Computed values

- PtSnTiHfSe$_{8}$ (#10): BEEF-vdW (remark: doubtful: it relaxed to a cell whose proportions differ from the given one's by over 8%) energy of formation -0.70 eV/atom
- AlSr$_{3}$O (#221): LDA energy of formation -1.30 eV/atom
- IrAuTe$_{2}$ (#166): r²SCAN (remark: doubtful: two programs disagree under PBEsol) energy of formation -0.21 eV/atom
- Ca2RuN2 (I4/mmm): MACE-MPA-0 (machine-learned potential) energy of formation -0.60 eV/atom
- GaMo (#63): r²SCAN energy of formation 0.05 eV/atom
- ordered Mg$_{0.5}$Zn$_{0.5}$Ga$_{3}$ (#123): WC (remark: doubtful: it includes the strain energy of another functional's geometry) energy of formation -0.02 eV/atom
- IrCoNb$_{2}$Zr$_{2}$Si$_{4}$ (#21): PBEsol energy of formation -0.55 eV/atom
- Sr2MnZnO2Te2 (Cm): PBEsol energy of formation -1.58 eV/atom
- AgLaSb (#187): HSE06 energy of formation -0.88 eV/atom
- TiVN (P3m1): PBEsol energy of formation -1.25 eV/atom
- HfCrSi2C4 (P3m1): HSE06 energy of formation 0.09 eV/atom
- W6AlGa2C3 (Cm): r2SCAN+SOC energy of formation 0.09 eV/atom
- SnGeSi$_{4}$ (#44): PET-OMAD-S (machine-learned potential) energy of formation 0.08 eV/atom
- Ir2CrGaO8 (Immm): r²SCAN energy of formation -1.45 eV/atom
- In$_{3}$ZrHf$_{2}$Mg$_{6}$ (#12): r²SCAN energy of formation -0.18 eV/atom
- AlTaPt2 (Pmm2): r2SCAN-L energy of formation -0.67 eV/atom